Simulation summary

Calculations on hafnium pyroarsenate (#4) with r2SCAN yield a mass density of 4.52 g/cm3, a decomposition energy ΔEd (compound minus competing phases) of 9 meV/atom and an E_coh per atom of 5.24 eV/atom.
Calculations on Nb₃O₆Sr (#182) with r2SCAN yield a mass density of 5.44 g/cm3, a decomposition energy ΔEd (compound minus competing phases) of 16 meV/atom, an E_coh per atom of 6.68 eV/atom and a DOS at the Fermi level of 0.21 per eV per atom.
Calculations on Rb3TaTe4 (I-43m) with r2SCAN+rVV10 yield a mass density of 4.73 g/cm3, a decomposition energy ΔEd (compound minus competing phases) of 42 meV/atom and an E_coh per atom of 3.54 eV/atom.
With r2SCAN, we obtain for MgMoN₂ (#166) a mass density of 6.26 g/cm3, an E_coh per atom of 5.03 eV/atom and a DOS at the Fermi level of 0.318 per eV per atom.